Q: What does DFT-r2SCAN give for AlGa₂Pt₂NiTi₃ [Amm2, orthorhombic]?
A: The size of the spin moment per titanium atom with spin-orbit interaction included is 0.41 μB.

Task: estimate the r2SCAN+rVV10 result for SrGeAs₂ [I-42d, tetragonal].
Answer: centre of gravity of the occupied As 4p states with respect to the top of the valence band -2.97 eV

Q: What does DFT-r2SCAN give for SnCr₃Na₃Se₈ [R-3m, rhombohedral]?
A: The formation energy is -1.0 eV/atom.

Task: estimate the DFT-r2SCAN result for Zr₂HfScO [P4/mmm, tetragonal].
Answer: shortest Sc–O bond length 2.18 Å, shortest Zr–O bond length 2.30 Å and shortest Hf–Zr bond length 3.17 Å

Q: What does DFT-r2SCAN give for BaAsF₅ [P-1, triclinic]?
A: The electron occupation of the 2p subshell per fluorine atom is 5.7 and the centre of gravity of the occupied F 2p states with respect to the top of the valence band is -2.76 eV.

Q: What does DFT-r2SCAN give for Co₁₂CeB₆ [R-3m, rhombohedral]?
A: The Fermi-level DOS projected onto Ce 5d orbitals (per eV per Ce atom) is 0.27, the Fermi-level DOS projected onto Ce 4f orbitals (per eV per Ce atom) is 1.02, the Fermi-level DOS projected onto Co 3d orbitals (per eV per Co atom) is 0.51 and the Fermi-level DOS projected onto B 2p orbitals (per eV per B atom) is 0.15.

Q: What does DFT-r2SCAN give for barium hexafluoroiridate(IV) [R-3, rhombohedral]?
A: The bandgap pressure coefficient αP is -21.6 meV/GPa, the calculated band gap volume deformation potential is 0.92 eV, the logarithmic volume derivative of the magnetic moment is 0.02 and the bulk modulus (K) is 42.5 GPa.

Q: What does DFT-r2SCAN give for Np₂PdRbS₄ [Cmcm, orthorhombic]?
A: The barycentre of the filled part of the Np 5f band referenced to the Fermi energy is -0.85 eV, the electron occupation of the 3p subshell per sulfur atom is 4.6 and the barycentre of the filled part of the S 3p band referenced to the Fermi energy is -3.49 eV.

Task: estimate the DFT-r2SCAN result for Pt₂V₃Ti₃ [R32, rhombohedral].
Answer: Bader volume averaged over Ti sites 10.4 Å^3, Bader volume averaged over V sites 12.4 Å^3 and Bader volume averaged over Pt sites 24.9 Å^3

Task: estimate the DFT-r2SCAN result for RhAgF₅ [C2/c, monoclinic].
Answer: cell volume per atom 14 Å^3/atom

Q: What does DFT-r2SCAN give for Pd2AgGa2 [P4/mbm]?
A: The mean atoms-in-molecules (AIM) charge on Pd is -0.53 e, the mean atoms-in-molecules (AIM) charge on Ag is 0.04 e and the mean atoms-in-molecules (AIM) charge on Ga is 0.51 e.

Task: estimate the DFT-r2SCAN result for Ba3Ga2SnO8 [P-3m1].
Answer: hole effective mass mh* in the (001) plane 7.7 m_0 and mh* (∥ c) 9.2 m_0

Task: estimate the r2SCAN+rVV10 result for CeLiCsBr₆ [P-31c, trigonal].
Answer: electron density-of-states effective mass 36 m_0, conduction band effective density of states Nc at 300 K 5.3e+21 per cm³, CB1–CB2 separation 0.00 eV, effective mass of holes 10 m_0, valence-band density-of-states effective mass 12 m_0 and NV (300 K) 1e+21 per cm³

Q: What does DFT-r2SCAN give for BeNa₂S₂ [Ibam, orthorhombic]?
A: The mean atoms-in-molecules (AIM) charge on Na is 0.86 e, the mean atoms-in-molecules (AIM) charge on Be is 1.67 e and the mean atoms-in-molecules (AIM) charge on S is -1.69 e.

Task: estimate the r2SCAN+rVV10 result for Ga₃La₁₂N₄ [Im-3m, cubic].
Answer: shortest La–N bond length 2.53 Å and shortest La–Ga bond length 3.46 Å

Task: estimate the r2SCAN+rVV10 shifted to the HSE06 gap result for monoclinic caesium tin chloride [P2₁/c, monoclinic].
Answer: direct-transition absorption onset at α = 1 × 10⁴ cm⁻¹ 3.61 eV, calculated onset–gap separation (E_onset − E_gap) 0.00 eV, direct-transition absorption onset at α = 10 × 10⁴ cm⁻¹ 3.91 eV, α at 589 nm (direct transitions only) 0.00 per μm and theoretical maximum power conversion efficiency of a 0.5 μm thick solar cell from direct absorption 0.8 %

Task: estimate the DFT-r2SCAN result for CoHfLa₂ [Pnma, orthorhombic].
Answer: calculated Eg 0.0 eV

Task: estimate the DFT-r2SCAN result for GaZnHf₂ [P4/mmm, tetragonal].
Answer: interband ε2 at 3 eV 14 and interband ε2 at 5 eV 8.9

Q: What does r2SCAN+SOC give for SnCdBrCl₃ [Cmcm, orthorhombic]?
A: The valence-band spin splitting is 0.00 meV, the spin-splitting parameter α of the valence band is 0.00 eV Å, the conduction band spin-splitting energy is 0.00 meV and the conduction band spin splitting parameter αc is 0.00 eV Å.

Task: estimate the r2SCAN+rVV10 result for NbOI3 [C2].
Answer: Bader volume averaged over Nb sites 12.5 Å^3, Bader volume averaged over O sites 14.9 Å^3 and Bader volume averaged over I sites 43.0 Å^3

Q: What does DFT-r2SCAN give for U₃PtK₂O₁₂ [R-3m, rhombohedral]?
A: The shortest Pt–O bond length is 1.98 Å, the shortest U–O bond length is 2.00 Å and the shortest K–O bond length is 3.14 Å.

Task: estimate the DFT-r2SCAN result for Sc₃Si₅ [Fdd2, orthorhombic].
Answer: Bader volume averaged over Sc sites 11.1 Å^3 and Bader volume averaged over Si sites 20.5 Å^3

Q: What does DFT-r2SCAN give for FeNiGe [P63/mmc]?
A: The logarithmic volume derivative of the magnetic moment is 0.66 and the bulk modulus (K) is 169 GPa.

Q: What does r2SCAN+rVV10 give for C7H9N [C2/c]?
A: The mean atoms-in-molecules (AIM) charge on C is 0.13 e, the mean atoms-in-molecules (AIM) charge on H is 0.04 e and the mean atoms-in-molecules (AIM) charge on N is -1.31 e.